Computed values

Crystal & Space group & Case & Functional & Remark & Result & experimental value \\
\hline
FeIr2 & Immm & dilute limit of Cr doping & r2SCAN & - & solution energy of Cr -0.73 eV; ΔH_sol(Cr) at saturation 0.19 eV; volume change per Cr solute atom 0.6 Å^3 & - \\
(101) defect chalcopyrite zinc indium selenide surface & - & - & r2SCAN+rVV10 & may be polar & specific surface energy 0.58 J/m^2 & - \\
(100) Co2MnGe surface & P4/mmm & - & r2SCAN & - & specific surface energy 2.05 J/m^2 & - \\
(101) germanium ditelluride surface & I-42d & - & DD-RSH-CAM, as a correction to r2SCAN+rVV10 & - & DD-RSH-CAM electron affinity 4.22 eV; IP (DD-RSH-CAM, most stable surface) 5.07 eV & - \\
YGa2 & P6/mmm & (10-12) surface & r2SCAN & - & specific surface energy 1.39 J/m^2 & - \\
CaSnSe2 & I4_1/amd & - & r2SCAN+rVV10 & - & mean atomic volume 26.6 Å3/atom & - \\
(001) Sr2Ca2P2O surface & I4/mmm & - & r2SCAN+rVV10 & - & VBM depth below vacuum 2.95 eV & - \\
GeSb12O20 & I23 & - & r2SCAN & - & net magnetic moment μ 0.00 μB per atom & - \\
graphitic zinc oxide & - & - & r2SCAN+rVV10 & - & net magnetic moment μ 0.00 μB per atom & ZnO (P63mc): saturation moment per atom = 0.0045 μB (298 K, defect-induced, 480 nm sputtered oxygen-tuned film; thicker films diamagnetic, SQUID magnetometry) \\
(121) Co4Pt surface & I4/m & - & RPBE & - & RPBE-calculated hydrogen adsorption energy ΔE_H* -0.38 eV & - \\
Ag2MnF6 & P-3m1 & - & r2SCAN & - & density ρ 5.80 g/cm3; cohesion energy 3.65 eV atom⁻¹ & - \\
(112) Li4CuAgGe2 surface & I-42d & - & r2SCAN+rVV10 & - & specific surface energy 0.92 J/m^2 & - \\